Computed values

According to r2SCAN, LaTiO3Br (C2/m) has a main component V<sub>zz</sub> of the EFG tensor at La of -14.7 ×10²¹ V/m², an electric field gradient asymmetry η at the lanthanum nucleus of 0.10, a La quadrupolar coupling magnitude of 73.1 MHz, a highest zero-field quadrupole resonance frequency of the La nuclei of 15.7 MHz, a main component V<sub>zz</sub> of the EFG tensor at Ti of 6.07 ×10²¹ V/m² and an electric field gradient asymmetry η at the titanium nucleus of 0.24.
According to r2SCAN, Zn<sub>2</sub>Ni<sub>6</sub>La<sub>3</sub> (Im-3m) has a main component V<sub>zz</sub> of the EFG tensor at La of 14.2 ×10²¹ V/m², an electric field gradient asymmetry η at the lanthanum nucleus of 0.00, a La quadrupolar coupling magnitude of 70.6 MHz, a highest zero-field quadrupole resonance frequency of the La nuclei of 15.1 MHz, a main component V<sub>zz</sub> of the EFG tensor at Ni of 4.44 ×10²¹ V/m² and an electric field gradient asymmetry η at the nickel nucleus of 0.77.
According to r2SCAN, Mg4TiPd5 (P4/mmm) has a main component V<sub>zz</sub> of the EFG tensor at Ti of 0.73 ×10²¹ V/m², an electric field gradient asymmetry η at the titanium nucleus of 0.00, a Ti quadrupolar coupling magnitude of 4.36 MHz and a highest zero-field quadrupole resonance frequency of the Ti nuclei of 0.934 MHz.
According to r2SCAN, Ru<sub>6</sub>Ta<sub>2</sub>C (Fm-3m) has a main component V<sub>zz</sub> of the EFG tensor at Ta of 0.00 ×10²¹ V/m², a main component V<sub>zz</sub> of the EFG tensor at Ru of -4.01 ×10²¹ V/m², an electric field gradient asymmetry η at the ruthenium nucleus of 0.00, a Ru quadrupolar coupling magnitude of 44.6 MHz, a highest zero-field quadrupole resonance frequency of the Ru nuclei of 13.4 MHz and a main component V<sub>zz</sub> of the EFG tensor at C of 0.00 ×10²¹ V/m².
At the r2SCAN+U level, MoInRb<sub>2</sub>F<sub>6</sub> (Fm-3m) shows a main component V<sub>zz</sub> of the EFG tensor at Rb of 0.00 ×10²¹ V/m², a main component V<sub>zz</sub> of the EFG tensor at In of -0.006 ×10²¹ V/m², an electric field gradient asymmetry η at the indium nucleus of 0.00, an In quadrupolar coupling magnitude of 0.112 MHz, a highest zero-field quadrupole resonance frequency of the In nuclei of 0.019 MHz and a main component V<sub>zz</sub> of the EFG tensor at Mo of 0.007 ×10²¹ V/m².
At the r2SCAN level, K<sub>2</sub>CaSi<sub>2</sub>O<sub>8</sub>C (P6<sub>3</sub>22) shows a main component V<sub>zz</sub> of the EFG tensor at K of -0.52 ×10²¹ V/m², an electric field gradient asymmetry η at the potassium nucleus of 0.00, a K quadrupolar coupling magnitude of 0.755 MHz, a highest zero-field quadrupole resonance frequency of the K nuclei of 0.378 MHz, a main component V<sub>zz</sub> of the EFG tensor at Ca of -2.35 ×10²¹ V/m² and an electric field gradient asymmetry η at the calcium nucleus of 0.00.
At the r2SCAN level, Al<sub>3</sub>Zn<sub>4</sub>AgLa<sub>2</sub> (P-4m2) shows a main component V<sub>zz</sub> of the EFG tensor at La of 5.36 ×10²¹ V/m², an electric field gradient asymmetry η at the lanthanum nucleus of 0.38, a La quadrupolar coupling magnitude of 26.7 MHz, a highest zero-field quadrupole resonance frequency of the La nuclei of 5.63 MHz, a main component V<sub>zz</sub> of the EFG tensor at Ag of 0.20 ×10²¹ V/m² and an electric field gradient asymmetry η at the silver nucleus of 0.00.
At the r2SCAN level, RuCo<sub>2</sub>Nb (P4/mmm) shows a main component V<sub>zz</sub> of the EFG tensor at Nb of 0.86 ×10²¹ V/m², an electric field gradient asymmetry η at the niobium nucleus of 0.00, a Nb quadrupolar coupling magnitude of 6.67 MHz, a highest zero-field quadrupole resonance frequency of the Nb nuclei of 1.11 MHz, a main component V<sub>zz</sub> of the EFG tensor at Co of 1.66 ×10²¹ V/m² and an electric field gradient asymmetry η at the cobalt nucleus of 0.33.
According to r2SCAN+U, PbV6O11 (C2/m) has a main component V<sub>zz</sub> of the EFG tensor at Pb of -2.55 ×10²¹ V/m² and an electric field gradient asymmetry η at the lead nucleus of 0.70.
At the r2SCAN+rVV10 level, YPSe<sub>3</sub>S (P-1) shows a main component V<sub>zz</sub> of the EFG tensor at Y of -3.71 ×10²¹ V/m², an electric field gradient asymmetry η at the yttrium nucleus of 0.89, a main component V<sub>zz</sub> of the EFG tensor at P of -1.66 ×10²¹ V/m², an electric field gradient asymmetry η at the phosphorus nucleus of 0.42, a main component V<sub>zz</sub> of the EFG tensor at S of 18.1 ×10²¹ V/m² and an electric field gradient asymmetry η at the sulfur nucleus of 0.14.
According to r2SCAN+rVV10, TiCs<sub>2</sub>TeS<sub>2</sub> (Cmcm) has a main component V<sub>zz</sub> of the EFG tensor at Cs of -5.65 ×10²¹ V/m², an electric field gradient asymmetry η at the cesium nucleus of 0.91, a Cs quadrupolar coupling magnitude of 0.469 MHz, a highest zero-field quadrupole resonance frequency of the Cs nuclei of 0.092 MHz, a main component V<sub>zz</sub> of the EFG tensor at Ti of 3.97 ×10²¹ V/m² and an electric field gradient asymmetry η at the titanium nucleus of 0.28.
According to r2SCAN, SnB5O7F3 (Cmc21) has a main component V<sub>zz</sub> of the EFG tensor at Sn of 5.76 ×10²¹ V/m² and an electric field gradient asymmetry η at the tin nucleus of 0.49.
At the r2SCAN level, K<sub>2</sub>GeCl<sub>4</sub>F<sub>2</sub> (C2/m) shows a main component V<sub>zz</sub> of the EFG tensor at K of -0.86 ×10²¹ V/m², an electric field gradient asymmetry η at the potassium nucleus of 0.76, a K quadrupolar coupling magnitude of 1.25 MHz, a highest zero-field quadrupole resonance frequency of the K nuclei of 0.684 MHz, a main component V<sub>zz</sub> of the EFG tensor at Ge of -4.98 ×10²¹ V/m² and an electric field gradient asymmetry η at the germanium nucleus of 0.01.
At the r2SCAN level, TlSr(CO3)2 (C2/c) shows a main component V<sub>zz</sub> of the EFG tensor at C of 2.84 ×10²¹ V/m² and an electric field gradient asymmetry η at the carbon nucleus of 0.28.
At the r2SCAN level, SnPd<sub>2</sub>Y<sub>5</sub> (I4/mcm) shows a main component V<sub>zz</sub> of the EFG tensor at Pd of -6.60 ×10²¹ V/m², an electric field gradient asymmetry η at the palladium nucleus of 0.59, a Pd quadrupolar coupling magnitude of 105 MHz, a highest zero-field quadrupole resonance frequency of the Pd nuclei of 29.8 MHz, a main component V<sub>zz</sub> of the EFG tensor at Sn of -1.75 ×10²¹ V/m² and an electric field gradient asymmetry η at the tin nucleus of 0.00.
According to r2SCAN+U, CoLaF<sub>7</sub> (P2<sub>1</sub>/c) has a main component V<sub>zz</sub> of the EFG tensor at La of -11.1 ×10²¹ V/m², an electric field gradient asymmetry η at the lanthanum nucleus of 0.80, a La quadrupolar coupling magnitude of 55.2 MHz, a highest zero-field quadrupole resonance frequency of the La nuclei of 11.0 MHz, a main component V<sub>zz</sub> of the EFG tensor at Co of 13.7 ×10²¹ V/m² and an electric field gradient asymmetry η at the cobalt nucleus of 0.34.
According to r2SCAN, Ti2Rh3Pd3 (Pmmm) has a main component V<sub>zz</sub> of the EFG tensor at Ti of 0.46 ×10²¹ V/m², an electric field gradient asymmetry η at the titanium nucleus of 0.77, a Ti quadrupolar coupling magnitude of 2.76 MHz and a highest zero-field quadrupole resonance frequency of the Ti nuclei of 0.554 MHz.
At the r2SCAN level, Sn<sub>6</sub>Au<sub>3</sub>Ba<sub>2</sub> (P-62m) shows a main component V<sub>zz</sub> of the EFG tensor at Ba of -1.30 ×10²¹ V/m², an electric field gradient asymmetry η at the barium nucleus of 0.00, a Ba quadrupolar coupling magnitude of 7.43 MHz and a highest zero-field quadrupole resonance frequency of the Ba nuclei of 3.72 MHz.
At the r2SCAN level, In<sub>3</sub>Au<sub>2</sub>AgY<sub>2</sub>Ba (Amm2) shows a main component V<sub>zz</sub> of the EFG tensor at Ba of -7.29 ×10²¹ V/m², an electric field gradient asymmetry η at the barium nucleus of 0.74, a Ba quadrupolar coupling magnitude of 41.6 MHz, a highest zero-field quadrupole resonance frequency of the Ba nuclei of 22.6 MHz, a main component V<sub>zz</sub> of the EFG tensor at Y of 2.81 ×10²¹ V/m² and an electric field gradient asymmetry η at the yttrium nucleus of 0.29.
According to r2SCAN, Pt<sub>8</sub>PdFe<sub>2</sub> (C2/m) has a main component V<sub>zz</sub> of the EFG tensor at Fe of -1.44 ×10²¹ V/m², an electric field gradient asymmetry η at the iron nucleus of 0.51, a main component V<sub>zz</sub> of the EFG tensor at Pd of 1.36 ×10²¹ V/m², an electric field gradient asymmetry η at the palladium nucleus of 0.54, a Pd quadrupolar coupling magnitude of 21.7 MHz and a highest zero-field quadrupole resonance frequency of the Pd nuclei of 6.20 MHz.
According to r2SCAN, Hf<sub>2</sub>C (R-3m) has a main component V<sub>zz</sub> of the EFG tensor at Hf of 1.08 ×10²¹ V/m², an electric field gradient asymmetry η at the hafnium nucleus of 0.00, a Hf quadrupolar coupling magnitude of 88.1 MHz, a highest zero-field quadrupole resonance frequency of the Hf nuclei of 18.9 MHz, a main component V<sub>zz</sub> of the EFG tensor at C of 0.71 ×10²¹ V/m² and an electric field gradient asymmetry η at the carbon nucleus of 0.00.
According to r2SCAN+rVV10, BaO<sub>10</sub> (P4/mmm) has a main component V<sub>zz</sub> of the EFG tensor at Ba of 21.8 ×10²¹ V/m², an electric field gradient asymmetry η at the barium nucleus of 0.00, a Ba quadrupolar coupling magnitude of 124 MHz and a highest zero-field quadrupole resonance frequency of the Ba nuclei of 62.1 MHz.
According to r2SCAN, AlAuCa (Pnma) has a main component V<sub>zz</sub> of the EFG tensor at Ca of 1.89 ×10²¹ V/m², an electric field gradient asymmetry η at the calcium nucleus of 0.20, a Ca quadrupolar coupling magnitude of 1.87 MHz, a highest zero-field quadrupole resonance frequency of the Ca nuclei of 0.399 MHz, a main component V<sub>zz</sub> of the EFG tensor at Al of -0.87 ×10²¹ V/m² and an electric field gradient asymmetry η at the aluminum nucleus of 0.78.
According to r2SCAN, Zn<sub>3</sub>Cu<sub>2</sub>NiHf<sub>3</sub> (P-62m) has a main component V<sub>zz</sub> of the EFG tensor at Hf of 8.82 ×10²¹ V/m², an electric field gradient asymmetry η at the hafnium nucleus of 0.79, a Hf quadrupolar coupling magnitude of 719 MHz, a highest zero-field quadrupole resonance frequency of the Hf nuclei of 144 MHz, a main component V<sub>zz</sub> of the EFG tensor at Ni of -0.28 ×10²¹ V/m² and an electric field gradient asymmetry η at the nickel nucleus of 0.00.
At the r2SCAN level, Ag<sub>4</sub>MgCa (F-43m) shows a main component V<sub>zz</sub> of the EFG tensor at Ca of 0.00 ×10²¹ V/m², a main component V<sub>zz</sub> of the EFG tensor at Mg of 0.00 ×10²¹ V/m², a main component V<sub>zz</sub> of the EFG tensor at Ag of -8.07 ×10²¹ V/m² and an electric field gradient asymmetry η at the silver nucleus of 0.00.
According to r2SCAN, In<sub>3</sub>TaZr<sub>12</sub> (P4/mmm) has a main component V<sub>zz</sub> of the EFG tensor at Ta of -15.2 ×10²¹ V/m², an electric field gradient asymmetry η at the tantalum nucleus of 0.00, a Ta quadrupolar coupling magnitude of 1164 MHz and a highest zero-field quadrupole resonance frequency of the Ta nuclei of 249 MHz.
At the r2SCAN level, Rh<sub>6</sub>Fe<sub>3</sub>Cr (P2<sub>1</sub>/m) shows a main component V<sub>zz</sub> of the EFG tensor at Cr of -0.47 ×10²¹ V/m², an electric field gradient asymmetry η at the chromium nucleus of 0.56, a Cr quadrupolar coupling magnitude of 1.72 MHz and a highest zero-field quadrupole resonance frequency of the Cr nuclei of 0.904 MHz.
At the r2SCAN+rVV10 level, N<sub>2</sub>H<sub>8</sub>P<sub>2</sub>O<sub>6</sub>F<sub>2</sub> (C2/c) shows a main component V<sub>zz</sub> of the EFG tensor at F of 17.0 ×10²¹ V/m² and an electric field gradient asymmetry η at the fluorine nucleus of 0.05.
According to r2SCAN, AcBeGeH (P3m1) has a main component V<sub>zz</sub> of the EFG tensor at Ac of 5.81 ×10²¹ V/m², an electric field gradient asymmetry η at the actinium nucleus of 0.00, a main component V<sub>zz</sub> of the EFG tensor at Be of 0.025 ×10²¹ V/m², an electric field gradient asymmetry η at the beryllium nucleus of 0.00, a Be quadrupolar coupling magnitude of 0.033 MHz and a highest zero-field quadrupole resonance frequency of the Be nuclei of 0.016 MHz.
At the r2SCAN level, Co<sub>3</sub>GdB<sub>2</sub> (P6/mmm) shows a main component V<sub>zz</sub> of the EFG tensor at Gd of 38.9 ×10²¹ V/m², an electric field gradient asymmetry η at the gadolinium nucleus of 0.00, a Gd quadrupolar coupling magnitude of 1194 MHz, a highest zero-field quadrupole resonance frequency of the Gd nuclei of 597 MHz, a main component V<sub>zz</sub> of the EFG tensor at Co of 3.56 ×10²¹ V/m² and an electric field gradient asymmetry η at the cobalt nucleus of 0.91.
At the r2SCAN+rVV10 level, Ag2SbTe2 (P-1) shows a main component V<sub>zz</sub> of the EFG tensor at Sb of -23.5 ×10²¹ V/m², an electric field gradient asymmetry η at the antimony nucleus of 0.50, a Sb quadrupolar coupling magnitude of 309 MHz and a highest zero-field quadrupole resonance frequency of the Sb nuclei of 88.7 MHz.
At the r2SCAN level, yttrium(III) sulfate (R-3c) shows a main component V<sub>zz</sub> of the EFG tensor at Y of 1.21 ×10²¹ V/m², an electric field gradient asymmetry η at the yttrium nucleus of 0.00, a main component V<sub>zz</sub> of the EFG tensor at S of 0.59 ×10²¹ V/m², an electric field gradient asymmetry η at the sulfur nucleus of 0.14, a S quadrupolar coupling magnitude of 0.989 MHz and a highest zero-field quadrupole resonance frequency of the S nuclei of 0.496 MHz.